First-principles data

Q: What does B2GP-PLYP-D3(BJ)//ωB97X-D3(BJ) give for the gas-phase ion-pair formation e⁻ + BCpCl2 → BCl2⁺ + Cp⁻ + e⁻ (remark: not checked against measurements)?
A: The thermodynamic threshold (T = 0 K) is 9.11 eV.

Q: What does r²SCAN+rVV10 give for an inhibitor layer of acetylacetone (enol) (bound by Hacac → C5H7O2* + ½ H2) on bare Ru(0001) slab (lateral cell area 1.57 nm², 0.6 molecules per square nanometre)?
A: The mean C-Ru bond length to the surface is 2.22 Å, the mean O-Ru bond length to the surface is 2.16 Å, the mean Bader charge summed over the atoms of a molecule's largest adsorbed fragment is -0.68 e and the inhibitor-induced change in the dipole moment of the cell, relative to the uninhibited surface, positive if its positive end points away from the surface is 0.55 e Å.

Q: What does r2SCAN meta-GGA give for an O atom (bonded to 3 In and 1 Zn at 1.98 to 2.25 Å) in amorphous indium gallium zinc oxide with an atomic ratio of In:Ga:Zn = 2:1:3 (melt-quench model no. 1, without defects) (remark: such values missed their lab check; a learned potential made the glass)?
A: The NQCC C_Q for ¹⁷O is 3.10 MHz and the electric field gradient asymmetry parameter is 0.14.

Q: What does r²SCAN ΔSCF give for a Ga atom (with a share of the trapped electrons; neighbours O at 1.92, 2.01 and 2.09 Å; nearest metal Zn at 2.44 Å; 1.55 Å from the defect) at an O vacancy (charge 0; the missing O was bonded to 2 Ga and 1 Zn; nearest metals Zn at 1.5 Å, Ga at 1.5 Å, Ga at 2.6 Å, In at 3.3 Å and In at 3.8 Å) in amorphous InGaZnO4 with a low mass density of 5.24 g cm⁻³ (remark: not checked against measurements; a learned potential made the glass; includes a lasting rearrangement of the glass)?
A: The core-electron binding energy shift ΔCEBE of Ga 2p from the Ga mean in the defect-free film is -0.35 eV.

Q: What does PBEsol ΔSCF on r²SCAN geometries give for Mg on C's site next to O on C's site in C in Fd-3m (charge -2, atom: C with 3 C at 1.47 to 1.49 Å and 1 Mg at 1.85 Å, 1.8 Å from the defect) (remark: such values missed their lab check)?
A: The C 1s core-level shift relative to the perfect crystal is -4.62 eV.

Task: estimate the transition-state theory on r²SCAN+rVV10 result for the reaction Si-N + HF → Si-F + H-N of one molecule with one Si-N bond in non-crystalline Si2N2O (one 1.73 Å Si-N bond singled out for a low TS, attacked Si center bearing 3 O and 1 N, outgoing N attached to 3 Si with its other bonds 116° and 123° from the one that breaks) (remark: not checked against measurements; a learned potential made the glass; other bonds change too; the highest of 2 saddles; the attacked bond doesn't fully break; no tunnelling or back reaction).
Answer: log10 of the pre-exponential factor in s⁻¹ at 25 °C, including the zero-point contribution 13.7, log10 of the first-order rate constant in s⁻¹ at 400 °C for a molecule adjacent to the bond 10.5, base-10 logarithm of the per-bond reaction rate in s⁻¹ under equilibrium with the gas phase (p = 1 bar, T = 400 °C) 5.4, log10 of the pre-exponential factor in s⁻¹ at 400 °C, including the zero-point contribution 12.9, log10 of the first-order rate constant in s⁻¹ at 900 °C for a molecule adjacent to the bond 11.3 and base-10 logarithm of the per-bond reaction rate in s⁻¹ under equilibrium with the gas phase (p = 1 bar, T = 900 °C) 5.4

Task: estimate the r²SCAN on r²SCAN+rVV10 geometries result for a vacuum-separated ZrO2 (001) slab containing 3 cation planes and constructed from the non-centrosymmetric orthorhombic structure (space group Pca2_1) (polarization along c, 1 OH⁻ adsorbed on the positive surface and 1 H⁺ on the negative surface per 27 Å² cell) (remark: not checked against measurements; sensitive to the arrangement of H).
Answer: electron potential energy in vacuum outside the positive polar surface minus that outside the negative one -0.25 eV

Q: What does ωB97M(2)//PBE0-D3(BJ) give for the gas-phase reaction Hf(OMe)4 → HfH(OMe)3 + HCHO (remark: not checked against measurements; the saddle lies below the separated products)?
A: The enthalpy of activation at 298 K (one step) is 227.1 kJ mol⁻¹.